PdNi2Ga intermetallic (space group #123), -0.8% (110) biaxial strain; PET-OMat-S (machine-learned potential) (remark: without LO-TO splitting); ω_max(Γ) 260 cm-1